Computed values

r2SCAN-D4//ωB97X-D3(BJ) predicts that the gas-phase ion-pair formation e⁻ + AlMe2(NSi2H6) → AlMe(NSi2H6)⁺ (rearranged) + CH3⁻ + e⁻ (remark: not checked against measurements) has a thermodynamic threshold energy at 0 K of 9.63 eV.
HSE06-D3(BJ)//r2SCAN+rVV10 predicts that the reaction N-H* + HfCl4 → N-HfCl3* + HCl at a full inhibitor layer of butyltrihydroxysilane (bound by Si(nBu)(OH)3 + NH2* → SiC4H11O3* + NH3; 3.4 per nm²) on amorphous Si3N4 with 4.3 NH2 and 4.3 NH per 100 Å² of surface (1.16 nm² cell) (remark: not checked against measurements; its edge-sharing tetrahedra may be unusually reactive; one patch of a glass that a learned potential made; the slab has a lower form) has an energy of the adsorbed products relative to the separated reactants of 0.88 eV.
PBEsol (partly with r2SCAN force constants) + T-matrix and Boltzmann transport predicts that interstitial hydrogen in cubic magnesium oxide (space group Fm-3m, cubic) (charge +1, no free-carrier scattering) (remark: the same calculation in r2SCAN missed its lab check on dopants that give free carriers; the defect's scattering is probably a little low) has a lattice thermal conductivity (LTC) with 1 × 10^17 defects/cm^3 at T = 300 K of 54.2 W/(m K), a kL (300 K, defect conc. 1e18 cm⁻³) of 54.0 W/(m K), a kL (300 K, defect conc. 1e19 cm⁻³) of 52.5 W/(m K), a κph (T = 300 K, N_def = 1 × 10²⁰ cm⁻³) of 42.5 W/(m K) and a lattice part of the thermal conductivity at 300 K with 1 × 10²¹ defects per cm³ of 20.9 W/(m K).
r2SCAN + T-matrix and Boltzmann transport gives N on As's site in zinc-blende InAs (space group F-43m) (neutral, 1e20 defects/cm³) (remark: this method missed its lab check; the host's gap nearly or wholly closes in this functional) a κph at T = 200 K of 27.1 W/(m K), a κph at T = 400 K of 13.6 W/(m K) and a κph at T = 600 K of 8.65 W/(m K).